First-principles data

Y/Pt(111) (single adatom) was studied in transition-state theory on r2SCAN+rVV10 (remark: this method missed its lab check on barriers; the program warned about an electronic state; only a scale, as the barrier is under 3 kT), where its rate per path of hopping in the easiest direction (400 °C) equals 1.6e+11 s⁻¹.
Y/Mo(110) (single adatom) was studied in transition-state theory on PBEsol with r2SCAN+rVV10's prefactor (remark: the same calculation in r2SCAN+rVV10 missed its lab check on barriers), where its rate per path of hopping in the easiest direction (25 °C) equals 7.4e+08 s⁻¹, its rate per path of hopping in the easiest direction (100 °C) equals 3.4e+09 s⁻¹, its rate per path of hopping in the easiest direction (250 °C) equals 1.9e+10 s⁻¹ and its rate per path of hopping in the easiest direction (400 °C) equals 5.1e+10 s⁻¹.
Within transition-state theory on RPBE with r2SCAN+rVV10's prefactor, the Co adatom on pseudomorphic 2 ML Re/Ru(0001) (remark: not checked against measurements; the added element's arrangement is assumed) is found to have a rate per path of hopping in the easiest direction (25 °C) of 8.7e+07 s⁻¹, a rate per path of hopping in the easiest direction (100 °C) of 6.9e+08 s⁻¹, a rate per path of hopping in the easiest direction (250 °C) of 7.4e+09 s⁻¹ and a rate per path of hopping in the easiest direction (400 °C) of 2.8e+10 s⁻¹.
Al/Au(100) (single adatom) was studied in transition-state theory on r2SCAN+rVV10 (remark: this method missed its lab check on barriers), where its rate per path of hopping in the easiest direction (25 °C) equals 0.013 s⁻¹, its rate per path of hopping in the easiest direction (100 °C) equals 12 s⁻¹, its rate per path of hopping in the easiest direction (250 °C) equals 28000 s⁻¹ and its rate per path of hopping in the easiest direction (400 °C) equals 2.1e+06 s⁻¹.